the reaction Ru(tmm)(CO)* → Ru(tmm)* + CO* on Ru/Si-terminated CsCl-type RuSi(110) (tmm: trimethylenemethane) was studied in harmonic transition-state theory on optB88-vdW//rev-vdW-DF2 (remark: the same calculation in rev-vdW-DF2 missed its lab check on barriers), where its log10 of the forward rate constant in s⁻¹ (200 °C) equals 7.4, its log10 of the forward rate constant in s⁻¹ (300 °C) equals 8.3, its log10 of the forward rate constant in s⁻¹ (400 °C) equals 9.0 and its log10 of the backward rate constant in s⁻¹ (300 °C, per site at unit coverages) equals 10.5.

Within rev-vdW-DF2, Mg(EtCp)2 adsorbed on bare Cu(111) (coverage 0.67 per nm², reacted: split into MgC7H9 (on Cu) and C7H9 (on Cu), 5 Mg-C bonds opened) (remark: the same calculation in r2SCAN+rVV10 missed its lab check; other products may be lower) is found to have a reactive adsorption energy from the gas (negative if exothermic) of -1.74 eV.

The reaction Cl* + H* → HCl(g) (recombinative desorption) at the two atoms of one dimer (Si-Cl and Sn-H) on otherwise clean Si(001)-2×1 (2.36 nm² cell) was studied in transition-state theory on RPBE//r2SCAN+rVV10 (remark: r2SCAN+rVV10 missed its lab check on barriers; the products lie above the transition state), where its log10 of the rate constant of crossing the barrier in s⁻¹ (400 °C) equals 1.2, its log10 of the rate constant of crossing the barrier in s⁻¹ (600 °C) equals 4.0, its log10 of the rate constant of crossing the barrier in s⁻¹ (800 °C) equals 5.7 and its log10 of the rate constant of crossing the barrier in s⁻¹ (1000 °C) equals 6.9.

Within RPBE//rev-vdW-DF2, the reaction dmbd* → CH3C(CH2)C(CH2)CH2* + H* on Ru(10-15) (dmbd: 2,3-dimethylbutadiene) is found to have an activation barrier from the adsorbed reactant of 0.72 eV and an energy of the transition state relative to the gas-phase reactant of -0.94 eV.

A surface Rh atom (bonded to 9 Rh, and to O of the adsorbate; 0.1 Å above the adsorbate-free surface's top heavy atom; one of 2 alike) beside intact adsorbed acetone on clean Rh(111) (adsorbed at a surface density of 1.01 × 10¹⁴ per cm²) was studied in r2SCAN ΔSCF on r2SCAN+rVV10 geometries, where its core-level Rh 3d5/2 binding energy (from the Fermi level, calibrated to one measured line) equals 306.98 eV, its core-level Rh 3d5/2 binding-energy shift (relative to the substrate's own line) equals -0.24 eV, its initial-state part of the Rh 3d5/2 shift (relative to the substrate's own line) equals -0.32 eV and its final-state (screening) part of the Rh 3d5/2 shift (relative to the substrate's own line) equals 0.08 eV.

the reaction Hacac* → acac* + H* on Al/Sc-terminated Al3Sc(111) (Hacac: acetylacetone (enol), acac: acetylacetonate) was studied in r2SCAN+rVV10//rev-vdW-DF2 (remark: not checked against measurements), where its reaction energy (each species adsorbed separately) equals -1.23 eV.

Within RPBE//rev-vdW-DF2, SiH4* → SiH3* + H* on the Si-terminated Mo3Si(110) surface (remark: not checked against measurements) is found to have a reaction energy (each species adsorbed separately) of 0.23 eV.

The band of the O-H stretch of OH bonded to Hf (3 modes per cell) on hydroxylated monoclinic HfO2(-111), with 2.3 terminal OH, 2.3 bridging OH and 2.3 H2O per nm² (1.3 nm² cell) was studied in r2SCAN+rVV10 (remark: such values missed their lab check in r2SCAN+rVV10), where its harmonic wavenumber (intensity-weighted mean) equals 3800 cm-1, its anharmonic wavenumber (Morse estimate) equals 3614 cm-1 and its harmonic wavenumber with D in place of H equals 2766 cm-1.

Within r2SCAN-D4//ωB97X-D3(BJ), the gas-phase electron-impact dissociative ionization SbCl3(PH3) + e⁻ → Cl⁺ + SbCl2(PH3) + 2e⁻ (remark: not checked against measurements) is found to have a thermochemical threshold energy at 0 K of 16.43 eV.

the aqueous reaction of [MoOF(OH)3]⁻ with H2O to give [MoOF(OH)4]²⁻ and H⁺ was studied in PBE0-D3(BJ)/SMD//B3LYP-D4 with 12 explicit outer waters (remark: the same calculation in ωB97M-V/SMD missed its lab check; the method's mean absolute error on like measurements is 2.2 log units), where its pKa at 25 °C equals 8.9.

Within RPBE//r2SCAN+rVV10, the etch step (*O)SiF3 + HF(g) → *OH + SiF4(g) (HF breaking the last Si-O back bond, with a neighbouring group of the surface as the proton's relay; once the site has reacted with 1 HF) on OH-terminated α-quartz SiO2(0001) (9.7 geminal silanols/nm²) (1.44 nm² slab cell) (remark: not checked against measurements) is found to have an adsorption energy before reaction (negative if bound) of -0.26 eV, a reaction energy (from the separated reactants to the separated products) of -1.08 eV, a reaction energy (from the separated reactants to the adsorbed products, before desorption) of -0.78 eV and a desorption energy of the gaseous product of -0.30 eV.

gaseous WF2⁺ (quartet, cation of: tungsten difluoride) was studied in ωB97X-D3(BJ), where its W-F distance (center to ligand) equals 1.792 Å and its F-W-F angle equals 155 degrees.

Cu substituting for Mo in free-standing monolayer 2H-MoS2 was studied in DFT-HSE06 (remark: such values missed their lab check), where its transition level above valence band (+1/0) equals 0.30 eV, its transition level below conduction band (+1/0) equals 1.93 eV, its transition level relative to the vacuum level (+1/0) equals -6.08 eV, its transition level above valence band (0/-1) equals 1.33 eV, its transition level below conduction band (0/-1) equals 0.89 eV and its transition level relative to the vacuum level (0/-1) equals -5.05 eV.

Within ωB97M-V//ωB97X-D3(BJ), the gas-phase dissociation MnO2F⁺ (rearranged) → MnO2⁺ + F (remark: not checked against measurements; the double hybrid and the other functionals disagree; unsure, as CCSD(T) disagrees; spin-contaminated; a ground state's spin is unsure) is found to have a dissociation energy at 0 K of 5.24 eV.

Within HSE06 on r2SCAN geometries, an In atom (bonded to 4 O and 1 H; to 4 O without the defect; 2.12 Å from the defect) at interstitial H (charge -1; as H on metal; nearest metals Zn at 1.7 Å, In at 2.1 Å, Zn at 2.9 Å, In at 2.9 Å and Ga at 3.3 Å) in amorphous InGaZnO4 of low density (4.75 g/cm³) (remark: such values missed their lab check, which had only other elements; a learned potential made the glass; usually not the lowest form at this charge) is found to have a quadrupole coupling C_Q of ¹¹⁵In of -274 MHz.

Within PBE0-D3(BJ)/SMD//B3LYP-D4 with 12 explicit outer waters, the aqueous equilibrium [FeCl3(H2O)3]⁻ ⇌ [FeCl3(OH)]²⁻ + 2 H2O + H⁺ (remark: the same calculation in ωB97M-V/SMD missed its lab check; the method's mean absolute error on like measurements is 2.2 log units) is found to have a pKa at 25 °C of 8.0.